compound	symmetry	system	method	remark	E_bind (Sn(Hf)[2-] + O(i)[2-] → (Sn(Hf)-O(i))[4-], positive if bound) [eV]
monoclinic HfO2	P21/c	Sn on Hf's site next to interstitial O	hybrid DFT (HSE06)	the host may rearrange around Sn_Hf–O_i(-4)	-0.13